Calculated properties

Formula & Symmetry & System & Functional & Remark & Result & observed \\
\hline
Mg2SiO4 & C2/m & - & HSE06 & doubtful: it includes the strain energy of another functional's geometry & formation enthalpy -2.7 eV/atom & Mg2SiO4 (Pnma): formation enthalpy -2174 kJ/mol, or -3.2189 eV/atom (298 K) \\
BaZn2O3 & Immm & on the lattice of SrZn2O3 & PBEsol & - & polycrystalline shear modulus in the Voigt-Reuss-Hill approximation 67.66 GPa; Young's modulus (Voigt–Reuss–Hill average) 178.3 GPa; Hill-averaged Poisson ratio 0.318; aggregate compressional wave velocity VP 5.963 km/s; transverse acoustic velocity vT in polycrystalline form 3.081 km/s & - \\
Zn-Ag compound Zn8Ag & I4/mmm & - & PET-OMAD-S (machine-learned potential) & - & average volume per atom 14 Å³ per atom & - \\
ilmenite-type CaSnO3 & - & - & PBEsol & - & elastic tensor component C33 173.4 GPa; elastic tensor component C44 57.00 GPa; Hill-averaged Poisson ratio 0.309; aggregate compressional wave velocity VP 6.375 km/s; transverse acoustic velocity vT in polycrystalline form 3.351 km/s; θD^el 470.0 K & CaSnO3 (orthorhombic, Pnma): longitudinal speed of sound 6.97 km/s (polycrystal), transverse speed of sound 4.02 km/s (polycrystal) \\